Rh2Pt4In7Sn (Pm), -1.6% uniaxial strain along [100] | r2SCAN | density of states within about 0.4 eV of the Fermi energy 0.451 states/eV per atom | E_strained − E_unstrained 0.562 meV per atom | σ_uniaxial (tensile > 0) -0.453 GPa
MgHfZnCd (Amm2) | r2SCAN | density of states within about 0.4 eV of the Fermi energy 0.366 states/eV per atom | total energy with respect to the Pmmm-ordered phase -14.94 meV per atom
Lu2NBi (P4/nmm) | PET-OMat-S (machine-learned potential) | atomic volume 22.1 Å³ per atom
Ni4Cu3 (I4/mmm) | PBEsol | density of states within about 0.2 eV of the Fermi energy 1.133 states/eV per atom | spin polarization around the Fermi energy -58.04 % | maximum local spin moment 0.401 Bohr magnetons
SrCd2InGe (I4mm) | PBEsol | E_form -0.35 eV per atom
In3S4 (Fd-3m) | BLYP | density of states within about 0.4 eV of the Fermi energy 0.336 states/eV per atom
NiRhPdGa (F-43m), under biaxial strain of +1% in the (001) plane | LDA | total magnetic moment per atom 0.17 μ_B/atom
Xe (Im-3m) | GW (G₀W₀@LDA) | computed energy gap 9.44 eV [expt.: Xe (solid, Fm-3m): band gap = 9.27 eV]
LiNbO3-type ZnSnO3 | PBEsol | directional harmonic mean hole mass ⟨1/m_h*⟩⁻¹ 2.216 mₑ
RbKMg2BiSb (Amm2) | PBEsol+D3(BJ) (remark: doubtful: it includes the strain energy of another functional's geometry) | total energy with respect to the Imm2-ordered phase -0.333 meV per atom
tetragonal CHN (I4mm), at 0.5 GPa | HSE06+BSE | binding energy of the first direct exciton 4.438 eV | lowest bright exciton energy 5.164 eV | refractive index n at 589 nm with electron-hole interaction 1.633
Pd2Pt4Ge3 (Amm2), +2% uniaxial strain along [010], other dimensions held | r2SCAN | density of states within about 0.2 eV of the Fermi energy 0.225 states/eV per atom | E_strained − E_unstrained 4.203 meV per atom | σ_uniaxial (tensile > 0) 4.384 GPa
Ge10Sn3SiC2 (Cm), uniaxial [010] strain of +2.4% | SevenNet-l3i5 (machine-learned potential) | atomic volume 22.6 Å³ per atom
PoBiBr (P3m1), uniaxial [11-20] strain of +2% | r2SCAN+D3(BJ) | computed E_g^dir 0.914 eV
ordered Hf0.5Ti0.5Au (C2/m), uniaxial [100] strain of +2.4% | HSE06 | total magnetic moment per atom 0.41 μ_B/atom
Ta7Mo (R-3m) | revTPSS | density of states within about 0.2 eV of the Fermi energy 1.134 states/eV per atom